Calculated properties

With DFT-r2SCAN, we obtain for Zr at the Σ17 (530)[001] STGB in bcc Mo (lowest-energy site, one solute atom per 0.87 nm²) a smallest Zr-Mo spacing around the Zr solute of 2.75 Å, a Bader charge of the zirconium solute of 1.28 e and a Voronoi volume of the Zr solute of 18.8 Å³.